Calculated properties

Ca3Rh2Bi3 (space group Cmcm) by DFT (PBEsol) → net magnetic moment μ 0.00 Bohr magnetons per atom
HfTa₂N (space group I4/mmm, tetragonal) by r2SCAN meta-GGA → net magnetic moment μ 0.00 Bohr magnetons per atom
Sr₂As (space group I4/mmm, tetragonal) by r²SCAN+rVV10 → net magnetic moment μ 0.00 Bohr magnetons per atom
Li5MgIn2 (space group R-3m) by r2SCAN meta-GGA → net magnetic moment μ 0.00 Bohr magnetons per atom